Calculated properties

Co4Pd (Immm)
functional: LDA
total magnetic moment per atom: 1.40 Bohr magnetons per atom

KCoO₂ (P4/nmm, tetragonal)
functional: HSE06
remark: not the ground state
total magnetic moment per atom: 1.00 Bohr magnetons per atom

CaFeO₃ (Pm-3m, cubic), with the lattice vectors of BaFeO₃
functional: r²SCAN+rVV10
total magnetic moment per atom: 0.80 Bohr magnetons per atom

Sc₃VO₄Br₄ (Fmm2, orthorhombic)
functional: HISS
total magnetic moment per atom: 0.17 Bohr magnetons per atom

VSTe (R-3m, rhombohedral)
functional: r²SCAN+D3(BJ)
remark: doubtful
total magnetic moment per atom: 0.47 Bohr magnetons per atom

Ti₂CuAl₃ (R-3m, rhombohedral)
functional: SCAN+rVV10
total magnetic moment per atom: 0.32 Bohr magnetons per atom

MnPbAl₂ (I4/mmm, tetragonal), with the lattice vectors of MnGaAl₂
functional: PBEsol
total magnetic moment per atom: 0.48 Bohr magnetons per atom

CsRb₂MnO₄ (I-4, tetragonal)
functional: PBEsol
total magnetic moment per atom: 0.25 Bohr magnetons per atom

Ni₃Zn (P4/mmm, tetragonal)
functional: SCAN+rVV10
total magnetic moment per atom: 0.40 Bohr magnetons per atom

CaFeS₂O₈ (C2/m, monoclinic)
functional: B3LYP
total magnetic moment per atom: 0.33 Bohr magnetons per atom

Na₂MoBr₆ (R-3, rhombohedral), uniaxial strain ε = -1.5% along [11-20]
functional: LDA
total magnetic moment per atom: 0.22 Bohr magnetons per atom

Mo2InGaO6 (Pm)
functional: PBEsol+SOC
total magnetic moment per atom: 0.37 Bohr magnetons per atom

NbMn₄Pb (F-43m, cubic)
functional: HSE12s
total magnetic moment per atom: 2.43 Bohr magnetons per atom

Fe₂Pt₃Ni (C2/m, monoclinic)
functional: r²SCAN+rVV10
total magnetic moment per atom: 1.46 Bohr magnetons per atom

FeGe₂ (I4/mcm, tetragonal), uniaxial strain ε = -1.6% along [001]
functional: r2SCAN
total magnetic moment per atom: 0.55 Bohr magnetons per atom

FeSi (P6/mmm, hexagonal)
functional: HSE06
total magnetic moment per atom: 1.18 Bohr magnetons per atom
experiment: FeSi (phase not stated): saturation moment per atom 0.1 μB (5 K, disordered alloy, per Fe atom, magnetisation measurements)

Sc4HfTiIn6 (I4/mmm), +2.25% biaxial strain in the (001) plane
functional: PBEsol
remark: doubtful: two programs disagree under PBEsol
total magnetic moment per atom: 0.12 Bohr magnetons per atom

MoAu₆Zn (P4/mmm, tetragonal)
functional: LDA
remark: doubtful: a missing or small moment may come from starting with too little spin, or none
total magnetic moment per atom: 0.00 Bohr magnetons per atom

rutile VO2 (P42/mnm), -0.75% biaxial strain in the (110) plane
functional: HSE06
total magnetic moment per atom: 0.33 Bohr magnetons per atom

La2Mn2O3Te2 (I4/mmm), -1.6% biaxial strain in the (100) plane
functional: PBEsol
total magnetic moment per atom: 0.00 Bohr magnetons per atom

MnIr3 (Pm-3m)
functional: PBEsol
total magnetic moment per atom: 0.48 Bohr magnetons per atom

VGaF6 (R-3), +0.75% biaxial strain in the (0001) plane
functional: MS2
total magnetic moment per atom: 0.25 Bohr magnetons per atom

ZrV₂N₃ (R32, rhombohedral), with the lattice vectors of ZrNb₂N₃
functional: r2SCAN
total magnetic moment per atom: 0.17 Bohr magnetons per atom

Li₂CrInO₄ (C2/m, monoclinic)
functional: HSE06
total magnetic moment per atom: 0.00 Bohr magnetons per atom